Computed values

Within MACE-MPA-0 (machine-learned potential), Nb substituting for U in UPt2Si2 (Fmmm) (1 in 6) (remark: doubtful) is found to have a substitution energy E_sub of 1.37 eV. Within HISS, tetragonal Na₂SrCoO₄ (100) (#82) (14.2 Å thick film) is found to have a total magnetic moment per atom of 0.38 μB per atom. Ru substituting for Mg in MgC2 (P42/mnm) (1 in 16) was studied in DD-PBE0, where its calculated largest Eg near the Fermi energy equals 3.686 eV and its calculated highest occupied to lowest unoccupied eigenvalue gap equals 3.686 eV. Within DFT (PBEsol), the point defect P_S in trigonal Sc₅Sb₃S (#162) (1 out of 6) is found to have a mean density of states in a window of roughly ±0.4 eV centred on EF of 0.700 states/eV per atom. The (100) surface of Mg2LaZn2 (I4/mmm) (6.5 Å film) was studied in HSE12, where its mean density of states in a window of roughly ±0.2 eV centred on EF equals 0.551 states/eV per atom. The point defect P_Si (site 2 of 4) in monoclinic SnSi₄ (#15) (1 out of 24) was studied in r2SCAN meta-GGA, where its cell parameter a equals 5.653 Å, its unit cell dimension b equals 28.25 Å, its unit-cell parameter c equals 3.984 Å, its ⟨d⟩ from the doped site to its 4 NNs equals 2.472 Å and its change in average atomic volume equals -0.675 %. orthorhombic Pt₅NiGe₃ (#38) was studied in r2SCAN+rVV10, where its E_form equals -0.37 eV atom⁻¹. orthorhombic Sc₃NiZn₂ (010) (#65) (20.6 Å thick film) was studied in HSE06 hybrid DFT, where its calculated VBM–CBM gap equals 0.00 eV. Within DFT-LDA, the (11-20) surface of RbCdInCl6 (P312) (10.0 Å film) is found to have a calculated min. direct gap of 2.917 eV. The point defect Pd_Si in orthorhombic platinum silicide (#62) (1 out of 16) was studied in r2SCAN meta-GGA, where its cell parameter a equals 5.624 Å, its unit cell dimension b equals 3.540 Å, its unit-cell parameter c equals 6.062 Å, its ⟨d⟩ from the doped site to its 8 NNs equals 2.676 Å and its change in average atomic volume equals 0.076 %. Within HSE06 hybrid DFT, a sheet of PbGeI4 (C2/m) (3 layers) is found to have a CBM depth below vacuum of 3.68 eV. Within TM, tetragonal Mg₂Ir₂Si (100) (#127) (12.2 Å thick film) (remark: doubtful: it includes the strain energy of another functional's geometry) is found to have a γ_surf of 2.18 J m⁻².